According to rev-vdW-DF2, solid Zr(C15H39N4Si3)(NHtBu) (C15H39N4Si3 has SMILES C[Si](C)(C)[N-]CCN(CC[N-][Si](C)(C)C)CC[N-][Si](C)(C)C) (molecular crystal, space group Cc, 2 formula units per primitive cell, an ordered model of a disordered crystal) has a volumetric mass density of 1.242 g/cm^3 and a length of the crystallographic unique axis of 20.418 Å.

At the B3LYP-D4/C-PCM with no outer waters level, Co(NO3)(H2O)5²⁺ (aq) (octahedral, singlet, ligand bound by 1 O; ligand, in any protonation state: nitrate) shows a harmonic frequency of the highest-energy normal mode of 3754 cm^-1.

At the harmonic transition-state theory on optB88-vdW//rev-vdW-DF2 level, splitting of CH2CO* into co-products CH2* and CO* on the (111) face of nickel (remark: the same calculation in rev-vdW-DF2 missed its lab check on barriers) shows a log10 kf(200 °C) in s⁻¹ of 10.2, a log10 kf(300 °C) in s⁻¹ of 10.7, a log10 kf(400 °C) in s⁻¹ of 11.1, a log10 of the reverse reaction rate per site in s⁻¹ at unit coverages and 300 °C of 2.1 and a log10 of the fraction of gas-phase collisions with the surface that lead to reaction at 300 °C of 0.0.

According to DFT (r2SCAN), an Cu atom dissolved interstitially in amorphous GeS2 (midgap Fermi level) (remark: not checked against measurements; a learned potential made the glass; no lower charge was tried; the guest binds to a flaw of the glass in some cells) has a thermodynamically stable charge state of -1 e.

According to DFT-LDA, wurtzite GaN with Mg on 4.17% of the cation sites and Hf on 4.17% of the cation sites (stress-free, one quasi-random Ga44Mg2Hf2N48 cell) (remark: the same calculation in r2SCAN+rVV10 missed its lab check) has an εxx^∞ (x ⊥ c) of 5.72 and an extraordinary component of the high-frequency dielectric tensor, E ∥ c of 5.91.

According to B2GP-PLYP-D3(BJ)//ωB97X-D3(BJ), the MgF⁺ + Cl + 2e⁻ channel in electron ionization of gaseous MgFCl (remark: not checked against measurements) has a minimum energy thermochemically required for the reaction at 0 K of 12.55 eV.

According to DFT (r2SCAN), B19′ ZrCu martensite (r²SCAN geometry, a < b < c setting) (remark: the lattice has imaginary phonons at 295 K in one or more functionals) has a constant-mean-free-path ρλ (harmonic mean over the three principal axes) of 15.3 ×10⁻¹⁶ Ω m².

At the HSE06 on r2SCAN geometries level, an O atom (bonded to 2 In and 2 Zn; 2.51 Å from the defect) at an O vacancy (charge 0; the missing O was bonded to 2 In and 1 Zn; nearest metals In at 1.8 Å, In at 1.9 Å, Zn at 2.0 Å, Ga at 3.0 Å and Zn at 3.4 Å) in amorphous InGaZnO4 (cooled at 3 K/ps) (remark: such values missed their lab check; a learned potential made the glass) shows a ¹⁷O quadrupolar coupling constant C_Q of -4.79 MHz.

At the rev-vdW-DF2 level, Mo(C2H5)F adsorbed on Mo(110) shows a C-C bond length of the adsorbed species of 1.53 Å and a Mo–F bond length in the adsorbate of 2.04 Å.

According to ωB97X-D3(BJ), gaseous Ta(OH)3⁺ (doublet, cation of: trihydroxotantalum) has a zero-point vibrational energy of 1.064 eV, a minimum harmonic frequency ω_min of 74 cm^-1 and a max. harmonic vib. freq. of 3913 cm^-1.

At the PBEsol ΔSCF on r2SCAN+rVV10 geometries level, a surface O atom (bonded to H and Si, and to Mg of the adsorbate; level with the adsorbate-free surface's top heavy atom) beside the adsorbed product of the step O-Mg(C5H5)* + NH3 → O-Mg(NH2)* + CpH (earlier: MgCp2 binds at O-H and loses Cp as CpH) on α-cristobalite SiO2(101) slab with single (Q3) silanols at a coverage of 4.9 nm⁻² (θ = 0.61 nm⁻²) (remark: its lab check passed, but had no case like this; the product may have lower forms) shows an EB(O 1s) (adsorbate-free surface E_vac = 0, calibrated to one experimental line) of 539.76 eV and a binding energy offset of the oxygen 1s photoemission peak from the substrate's own peak of 1.82 eV.

According to HSE06 on r2SCAN geometries, a Ga atom (bonded to 4 O; 2.83 Å from the defect) at interstitial H (charge -1; as H on metal; nearest metals Ga at 1.7 Å, Ga at 1.7 Å, Ga at 2.8 Å, Ga at 3.1 Å and Zn at 3.3 Å) in amorphous InGaZnO_x (In/Ga/Zn molar ratio 2/1/1) (remark: such values missed their lab check; a learned potential made the glass; usually not the lowest form at this charge) has a ⁷¹Ga quadrupolar coupling constant C_Q of 17.8 MHz.